DFT results

α-cristobalite SiO2(101) with 4.9 single silanols per nm², C atom (in C8H12Ir; bonded to H, 2 C and Ir; one of 4 alike) of the adsorbed product of the step O-H* + Ir(EtCp)(cod) → O-Ir(cod)* + EtCpH (cod = 1,5-cyclooctadiene), coverage 0.61 per nm² by HSE06 ΔSCF on r2SCAN+rVV10 geometries (remark: not checked against measurements; the product may have lower forms) -> core-level C 1s binding-energy shift (relative to C bonded to H, 2 C and Ir in gaseous Ir(EtCp)(cod), 1.43, 1.44 and 2.23 Å from its heavy neighbours) -0.03 eV
InGaZnO<sub>4</sub> (amorphous), O atom (bonded to 1 Ga and 2 Zn; 3.01 Å from the defect) at an O vacancy holding one H (charge -1; as H on metal; the missing O was bonded to 1 Ga and 2 Zn; nearest metals Ga at 1.8 Å, Zn at 2.1 Å, In at 2.5 Å, Zn at 3.0 Å and Zn at 3.4 Å) by LAK on r2SCAN geometries (remark: such values missed their lab check; a learned potential made the glass; metals trap two of the electrons, and in HSE06 such forms are almost never as stable as charge +1; includes a lasting rearrangement of the glass; the sign means little, as η is near 1) -> electric quadrupole coupling constant C_Q of the O-17 nucleus -3.28 MHz
amorphous indium gallium zinc oxide with an atomic ratio of In:Ga:Zn = 3:2:1, O atom (bonded to 2 In and 1 Ga at 1.83 to 2.20 Å), undefected host, quenched structure no. 2 by HSE06 on r2SCAN geometries (remark: such values missed their lab check; a learned potential made the glass) -> electric quadrupole coupling constant C_Q of the O-17 nucleus 5.23 MHz
gas-phase reaction Cr(dmamp)3 → Cr(dmamp)2 + dmamp, dmamp: 1-dimethylamino-2-methyl-2-propoxo by ωB97M-V//PBE0-D3(BJ) (remark: not checked against measurements) -> bond dissociation energy at 298 K (as an enthalpy) 297.0 kJ/mol, reaction Gibbs energy, Δ<sub>r</sub>G, at T = 298 K and p = 1 bar 219 kJ/mol, reaction Gibbs energy, Δ<sub>r</sub>G, at T = 500 K and p = 1 bar 167 kJ/mol, reaction Gibbs energy, Δ<sub>r</sub>G, at T = 700 K and p = 1 bar 116 kJ/mol
amorphous In-Ga-Zn oxide (In:Ga:Zn = 10:1:1), O atom (bonded to 2 In and 1 Ga at 1.81 to 2.20 Å), defect-free, quenched sample 4 by r2SCAN with semicore states (remark: such values missed their lab check; a learned potential made the glass) -> electric quadrupole coupling constant C_Q of the O-17 nucleus 4.52 MHz
H-terminated Si(111) (one H per surface Si atom), etch step (*Si)Si(OH)3 + H2O(g) → *SiH + Si(OH)4(g) (H2O breaking the last Si-Si back bond; once the site has reacted with 2 H2O), simulation cell of 1.15 nm² by RPBE//r2SCAN+rVV10 (remark: not checked against measurements) -> ΔE<sub>ads</sub> prior to reaction (< 0 when bound) -0.21 eV
(2×2) phase of fcc-site O on Ir(111) at 1/4 ML coverage, C atom (bonded to H, 2 C and Pt; one of 3 alike) of intact adsorbed Pt(MeCp)Me3, coverage = 0.98/nm2 by r2SCAN ΔSCF on r2SCAN+rVV10 geometries (remark: its lab check passed, but had no case like this) -> binding energy E<sub>b</sub> of the carbon 1s level with respect to the Fermi energy after calibration to one experimental line 284.46 eV
formation of MoO(NH<sub>2</sub>)(OH)I<sub>2</sub> from MoO<sub>2</sub>I<sub>2</sub> and NH<sub>3</sub> via gas-phase addition by ωB97M-V//ωB97X-D3(BJ) -> Eckart tunneling correction factor for the highest transition state at 100 °C 2.6, Eckart tunneling correction factor for the highest transition state at 200 °C 1.7, Eckart tunneling correction factor for the highest transition state at 300 °C 1.5, Eckart tunneling correction factor for the highest transition state at 400 °C 1.3
gaseous Fe(NO)2⁺, doublet, cation of: dinitrosyliron by ωB97M-V//ωB97X-D3(BJ) (remark: the quartet is spin-contaminated, so the true gap may differ much; spin-contaminated) -> electronic energy of the S = 3/2 state relative to the S = 1/2 state 0.40 eV
CsCl-type OsAl by GGA-PBEsol (remark: not checked against measurements) -> ρ₀λ product (constant mean free path approximation) 5.51 ×10⁻¹⁶ Ω m²
OH-terminated m-HfO<sub>2</sub>(-111) (terminal OH: 2.3 nm⁻², bridging OH: 2.3 nm⁻²), surface Hf atom (bonded to 6 O, and to C of the adsorbate; 1.5 Å below the adsorbate-free surface's top heavy atom) beside intact adsorbed InMe3, coverage = 0.76/nm2 by r2SCAN+rVV10 -> d<sub>min</sub>(Hf–O) 2.09 Å, longest Hf–O bond 2.23 Å, Hf–C bond length to the adsorbate 2.41 Å
Ru monomer at a triangular-microfacet B step of Ru(0001) with every third edge atom replaced by Co by r2SCAN+rVV10 (remark: this method missed its lab check on barriers; the program warned about an electronic state; functionals disagree on its spin; the added element's arrangement is assumed) -> hop barrier on the terrace at the top of the step 0.596 eV, barrier to adatom hopping along the ascending step edge, on the lower terrace side 0.612 eV, activation energy for hopping down over the step edge, starting at the upper edge 0.744 eV, additional step-edge barrier for hopping down, taken as descent saddle energy minus terrace saddle energy 0.369 eV, energy barrier for an adatom at the upper step edge to descend by exchange with a step-edge atom 0.197 eV, E<sub>ES</sub> (exchange), descent saddle relative to terrace saddle -0.178 eV
amorphous indium gallium zinc oxide with an atomic ratio of In:Ga:Zn = 3:1:2, O atom (bonded to 1 In, 1 Ga and 2 Zn; 3.62 Å from the defect) at interstitial H (charge +1; as a hydroxyl; nearest metals Zn at 2.3 Å, Zn at 2.3 Å, Zn at 2.5 Å, In at 2.6 Å and In at 2.7 Å) by r²SCAN (remark: not checked against measurements; a learned potential made the glass; without the cell's charged background, about 0.2 eV higher per unit of positive charge; with the core hole its sign may differ) -> O 1s binding energy shift without final-state effects, relative to the O average in the defect-free film -0.11 eV, O 1s binding energy shift without final-state effects, relative to the same atom in the absence of the defect 0.27 eV
wurtzite BeO, complex formed by a vacant Be site and a vacant O site, lowest-energy structure taken separately for each charge by HSE06 (remark: its two charges lie on unlike sites or axes; not checked against measurements) -> Fermi level above E<sub>V</sub> at which the stable charge state changes between -1 and -2, for a hydrostatic volume change of -1.5% 5.851 eV, Fermi level above E<sub>V</sub> at which the stable charge state changes between -1 and -2, for a hydrostatic volume change of +1.5% 5.873 eV, defect level E(-1/-2) − E<sub>v</sub>, (001) biaxial strain of -2% 5.780 eV, defect level E(-1/-2) − E<sub>v</sub>, (001) biaxial strain of +2% 5.809 eV, (-1/-2) charge transition level above the VBM at -1% strain under uniaxial stress along [100], most favorable defect orientation 5.854 eV, (-1/-2) charge transition level above the VBM at +1% strain under uniaxial stress along [100], most favorable defect orientation 5.856 eV
zinc blende SiGe, complex formed by a C dopant on a Si site and a vacant Si site, chemically ordered alloy, total spin moment of 1 μ_B in the -1 charge state and 0 μ_B in the -2 charge state by DD-r2SCAN (remark: the spin is unsure; the same atoms are lower as another defect) -> configuration coordinate displacement ΔQ for the -1/-2 transition 3.31 amu^½ Å, largest atom displacement on changing charge state, -1/-2 0.22 Å
Ir adatom on freestanding pristine 1H-WSe<sub>2</sub> monolayer, biaxially stretched by 4%, adsorption site, 81-atom periodic sheet by r2SCAN+rVV10 -> HOMO energy referenced to vacuum at the atom-bearing face -5.06 eV, lowest unoccupied eigenvalue aligned to the electrostatic vacuum potential on the atom's side -4.63 eV
fluorinated (111)-oriented slab of bixbyite In<sub>2</sub>O<sub>3</sub> with 3.4 × 10¹⁴ fluorine atoms per cm², reaction In(CH3)* + 2 F* → In vacancy + InF2(CH3)(g) at a top In atom (originally bonded to 3 O and 3 F), surface area of 1.78 nm² per cell by HSE06-D3(BJ)//r2SCAN+rVV10 (remark: not checked against measurements; a state may be metastable) -> E<sub>des</sub> of the etch product 4.61 eV
α-Sb<sub>2</sub>Te<sub>3</sub>, interstitial Mg, chemical potentials referenced to the elemental phases by r2SCAN+rVV10 with HSE06 band edges (remark: an unsure finite-size correction; a lower state may be missing; not checked against measurements) -> defect formation energy E^f for a mid-gap Fermi level -0.60 eV, stable charge state q at midgap E<sub>F</sub> 2 e
β-Si3N4(0001) with 6.0 OH and 6.0 NH per nm², reaction MoO2Br2 → MoO2Br2(HO)* (in which the surface's Si-O bond parts, with what it took from the surface in brackets), 1.50 nm² cell, gas at 10 Pa by transition-state theory on optB88-vdW//r2SCAN+rVV10 (remark: r2SCAN+rVV10 missed its lab check on sticking probabilities; the product can fall back, so it assumes a further step that takes 1 s; the slab has a lower form; with estimated vibrations) -> log10 of the net rate per site in s⁻¹ at 150 °C, ignoring competing reactions -8.8, log10 of the net rate per site in s⁻¹ at 250 °C, ignoring competing reactions -7.8, log10 of the net rate per site in s⁻¹ at 350 °C, ignoring competing reactions -8.6, log10 of the net rate per site in s⁻¹ at 450 °C, ignoring competing reactions -9.3
polar Pca2₁ phase of Hf<sub>0.5</sub>Zr<sub>0.5</sub>O<sub>2</sub> with 3.12 cat.% Ca and compensating vacancies on 1.56% of O sites, (111) epitaxial film, 0% biaxial strain, alloy modeled by one Zr<sub>16</sub>Hf<sub>15</sub>CaO<sub>63</sub> SQS by r2SCAN+rVV10 -> effective coordination number of Ca 5.9, mean bond length around Ca 2.298 Å, effective coordination number of Hf 6.7, mean bond length around Hf 2.129 Å, effective coordination number of Zr 6.6, mean bond length around Zr 2.143 Å
gas-phase dissociation Ru(PhEt)(cod)⁺ → Ru(cod) + PhEt⁺, PhEt: ethylbenzene, cod: 1,5-cyclooctadiene by ωB97M-V//ωB97X-D3(BJ) (remark: not checked against measurements) -> fragmentation energy at 0 K 5.23 eV
gas-phase ion-pair formation e⁻ + PhNHMe → Ph⁻ + NHMe⁺ (rearranged) + e⁻, parent molecule: N-methylaniline by CCSD(T)//ωB97X-D3(BJ) (remark: not checked against measurements) -> thermodynamic threshold energy at 0 K 9.11 eV
gas-phase dissociative ionization e⁻ + AlMe2(OEt) → AlMe(OEt)⁺ + CH3 + 2 e⁻ by PBE0-D3(BJ)//ωB97X-D3(BJ) (remark: not checked against measurements) -> thermodynamic threshold energy at 0 K 9.77 eV
gaseous TiCpMe3 by PBE0-D3(BJ) -> closest Ti-C separation between the central atom and its ligands 2.082 Å, max. Ti-C bond length (central atom to ligand) 2.377 Å, IAO partial charge of the central Ti atom 1.39 e, QTAIM atomic charge q(Ti) at the central atom 1.92 e
gaseous Ru(allyl)2, name: bis(allyl)ruthenium by ωB97X-D3(BJ) (remark: a ground state's spin is unsure) -> zero-point vibrational energy (ZPVE) 3.861 eV
wurtzite GaN co-doped with Li (8.33% of cation sites) and Hf (16.7% of cation sites), zero pressure, one Ga<sub>36</sub>Hf<sub>8</sub>Li<sub>4</sub>N<sub>48</sub> SQS by r2SCAN+rVV10 (remark: not checked against measurements) -> square of the thickness-mode electromechanical coupling factor k<sub>t</sub> 8.3 %
gas-phase reaction VCl3(NCO) → VCl3 + NCO by PBE0-D3(BJ) -> V-N bond length to the leaving ligand in the reactant 1.810 Å, sum of Wiberg-Mayer bond orders to the leaving ligand 0.93, relaxed force constant of the bond that breaks 355 N/m, Bader charge of the leaving ligand in the reactant -0.50 e, electronic dissociation energy to frozen fragments 351 kJ/mol
Rb in Im-3m, r2SCAN structure by r2SCAN + Boltzmann transport with a constant relaxation time (remark: this method missed its lab check on Hall coefficients for a constant mean free path) -> initial slope dρ_H/dB of the ordinary Hall resistivity at 295 K (negative if electron-like) -5.91 ×10⁻¹⁰ m³/C
fluorine substituting for oxygen in amorphous indium gallium oxide with In:Ga = 2:1, n-type limit (E<sub>F</sub> at the CBM), ½F<sub>2</sub> and ½O<sub>2</sub> reservoirs, O site with pre-defect bonds to In of 2.12, 2.15, 2.24 and 2.26 Å by DD-PBE0 (remark: a learned potential made the glass; not checked against measurements; one site in one model) -> charged-state formation energy (q = +1) -0.75 eV, charged-state formation energy (q = -1) 0.65 eV
the gas-phase reaction InMe2(OMe) → InMe2 + OMe by PBE0-D3(BJ) (remark: not checked against measurements) -> bond dissociation energy at 298 K (as an enthalpy) 309.5 kJ/mol, reaction entropy at 298 K and 1 bar 165 J/(mol K)
(110)-cut slab of B1-MgO (Fm-3m) with 10 cationic layers and vacuum on both sides, 2×2 slab, coverage of 2 HF per 50 Å² on each face by PBEsol on r2SCAN+rVV10 geometries (remark: not checked against measurements; sensitive to the arrangement of H) -> magnitude of the vacuum potential step across the slab 0.00 eV
amorphous indium gallium zinc oxide with an atomic ratio of In:Ga:Zn = 2:1:2, In atom (bonded to 5 O; 3.79 Å from the defect) at interstitial H (charge -1; as a hydroxyl; nearest metals In at 2.6 Å, In at 2.6 Å, Zn at 2.7 Å, Zn at 2.8 Å and Zn at 3.0 Å) by LAK on r2SCAN geometries (remark: such values missed their lab check, which had only other elements; a learned potential made the glass; it may ionize in a larger cell; metals trap two of the electrons, and in HSE06 such forms are almost never as stable as charge +1; includes a lasting rearrangement of the glass; the sign means little, as η is near 1) -> ¹¹⁵In quadrupolar coupling constant C_Q -207 MHz